DFT results

bare W(110), surface W atom (bonded to 10 W, and to O and S of the adsorbate; 0.1 Å above the adsorbate-free surface's top heavy atom) beside reacted SOCl2 (split into S (on W), O (on W) and 2 × Cl (on W)), coverage 0.88 per nm² by r2SCAN ΔSCF on r2SCAN+rVV10 geometries (remark: its lab check passed, but had no case like this; other products may be lower) => core-level W 4f7/2 binding energy (from the Fermi level, calibrated to one measured line) 31.68 eV, core-level W 4f7/2 binding-energy shift (relative to the substrate's own line) 0.29 eV, initial-state part of the W 4f7/2 shift (relative to the substrate's own line) 0.47 eV, final-state (screening) part of the W 4f7/2 shift (relative to the substrate's own line) -0.18 eV